Q: What does DD-r²SCANH give for Hf2SSe5Zr [Cm] (-1% biaxial strain in the (001) plane)?
A: The calculated smallest valence-to-conduction band gap at the same k-point is 2.069 eV.